Simulation summary

Ru in place of one Si atom 2.6 Å below the Si-terminated MnP-type RhSi(011) surface, axes b < a < c by BEEF-vdW on rescaled rev-vdW-DF2 geometries (remark: the same calculation in rev-vdW-DF2 missed its lab check on pure metals) -> substitution energy (Ru taken from solid Ru, Si returned to solid Si) 3.51 eV, segregation energy (from the like site 4.2 Å deep, negative if this site is favored) -0.29 eV
S substituting for one Ti atom at a depth of 1.3 Å in Al-terminated Al$_{3}$Ti(110), S moves off-site on relaxation by RPBE on rescaled rev-vdW-DF2 geometries (remark: the same calculation in rev-vdW-DF2 missed its lab check on pure metals; metastable, as the impurity lies lower away from the site) -> substitution energy (S taken from gaseous H2S minus H2, Ti returned to solid Ti) 1.45 eV, segregation energy (from the like site 4.0 Å deep, negative if this site is favored) -0.46 eV
CoSi(100) slab with one Hf atom substituted at the Co site 0.1 Å below its Co/Si-terminated surface by rev-vdW-DF2 (remark: this method missed its lab check on pure metals; the clean slab may be magnetic) -> substitution energy (Hf taken from solid Hf, Co returned to ferromagnetic solid Co) 0.71 eV
one In dopant at a first-layer Ta lattice site of the Ta(110) slab by BEEF-vdW on rescaled rev-vdW-DF2 geometries (remark: the same calculation in rev-vdW-DF2 missed its lab check on pure metals) -> substitution energy (In taken from gaseous InH3 minus 3/2 H2, Ta returned to solid Ta) -2.83 eV, segregation energy (from the like site 4.6 Å deep, negative if this site is favored) -1.18 eV
Ru-site Rh in amorphous Ru$_{50}$Ta$_{50}$, averaged over the different sites by r²SCAN (remark: not checked against measurements; a learned potential made the glass; only 2 sites gave a value) -> substitution energy (against bulk Rh and bulk Ru) -0.43 eV
substitutional N on one Si site 1.9 Å below the Si-terminated TaSi$_{2}$(10-12) surface, N moves off-site on relaxation by RPBE on rescaled rev-vdW-DF2 geometries (remark: the same calculation in rev-vdW-DF2 missed its lab check on pure metals) -> substitution energy (N taken from gaseous NH3 minus 3/2 H2, Si returned to solid Si) 2.48 eV, segregation energy (from the like site 4.2 Å deep, negative if this site is favored) -0.88 eV
Sn-doped Mo(100) (one substitutional dopant, site 4.6 Å below the surface) by BEEF-vdW on rescaled rev-vdW-DF2 geometries (remark: the same calculation in rev-vdW-DF2 missed its lab check on pure metals) -> substitution energy (Sn taken from solid α-Sn, Mo returned to solid Mo) 1.08 eV
single O-for-Mo substitution 2.4 Å deep in the Si-terminated (10-11) slab of hexagonal MoSi$_{2}$, O moves off-site on relaxation by rev-vdW-DF2 (remark: this method missed its lab check on pure metals; metastable, as the impurity lies over 1 eV lower away from the site) -> substitution energy (O taken from gaseous H2O minus H2, Mo returned to solid Mo) 2.39 eV, segregation energy (from the like site 4.6 Å deep, negative if this site is favored) -0.63 eV
C substituting for one Pt atom at a depth of 1.0 Å in Si-terminated PtSi(011), carbon atom shifts off its nominal site on relaxing, crystal axes b < a < c by RPBE on rescaled rev-vdW-DF2 geometries (remark: the same calculation in rev-vdW-DF2 missed its lab check on pure metals) -> substitution energy (C taken from gaseous CH4 minus 2 H2, Pt returned to solid Pt) 4.36 eV, segregation energy (from the like site 4.0 Å deep, negative if this site is favored) 0.14 eV
P-doped Cu(110) (one substitutional dopant, site 3.7 Å below the surface) by r²SCAN+rVV10 on rescaled rev-vdW-DF2 geometries (remark: the same calculation in rev-vdW-DF2 missed its lab check on pure metals) -> substitution energy (P taken from gaseous PH3 minus 3/2 H2, Cu returned to solid Cu) 0.00 eV
W_Ni in NiAl(110) (Al/Ni-terminated, site depth 2.1 Å) by rev-vdW-DF2 (remark: this method missed its lab check on pure metals) -> substitution energy (W taken from solid W, Ni returned to ferromagnetic solid Ni) 2.65 eV, segregation energy (from the like site 4.2 Å deep, negative if this site is favored) 0.22 eV
Si-terminated CoSi$_{2}$(111) slab with one Rh atom substituted for Si in its uppermost atomic plane, Rh moves off-site on relaxation by rev-vdW-DF2 (remark: this method missed its lab check on pure metals; the thin clean slab is slightly more stable with its upper planes slid) -> substitution energy (Rh taken from solid Rh, Si returned to solid Si) 0.20 eV, segregation energy (from the like site 6.1 Å deep, negative if this site is favored) -0.08 eV